DFT results

## orthorhombic PtPdSr2Ge6 (Amm2)
DFT (PBEsol) results
ρ_calc: 7.484 g/cc
average nearest-neighbor distance ⟨d_NN⟩: 2.645 Å
a-axis lattice constant: 6.309 Å
b: 6.351 Å
lattice parameter c: 10.11 Å
average distance from Pd to its 5 nearest neighbors: 2.490 Å

## SiGe2 (Pnnm)
DFT-LDA results
N(E) within ~0.2 eV of E_F: 0.332 states/eV per atom

## InGaAlVAs4 (Pm)
hybrid DFT (HSE06) results
enthalpy of formation: -0.4 eV/atom

## Mg6Ag2Pd (P-3m1)
hybrid DFT (HSE06) results
calculated E_g: 0.0 eV

## GaAlB2P4 (Pm)
r²SCAN+SOC results
volume: 16 Å³ per atom

## monoclinic InAgGeTe2S2 (C2)
MS-B86bl results
formation energy referenced to the I-4 phases of AgInGeS4 and AgInGeTe4: 18.50 meV per atom

## orthorhombic Cs3FrBr4 (Cmmm)
DFT (PBEsol) results
volume: 47 Å³ per atom

## rhombohedral Al6InN7 (R3m), +0.5% uniaxial deformation along [0001]
DFT (r2SCAN) results
volume: 11 Å³ per atom